First-principles data

| Compound | Case | Method | Remark | Energy of adsorption before reaction, with negative values for bound states [eV] | ΔE_rxn from the separated reactants to the separated products [eV] | Reaction energy to the adsorbed product state, referenced to the separated reactants, before desorption [eV] | E_des of the gaseous product [eV] |
|---|---|---|---|---|---|---|---|
| α-cristobalite SiO2(101) surface with a single-silanol density of 4.9 nm⁻² | reaction O-Fe(C5H5)* + HCOOH → O-Fe(O2CH)* + CpH (co-reactant's ligand exchange; following O-H* + FeCp2 → O-Fe(C5H5)* + CpH; the grafted Fe is bonded to one O and one OH of the surface), 1.63 nm² supercell | r2SCAN+rVV10 | not checked against measurements | -0.92 | -0.18 | -1.00 | 0.81 |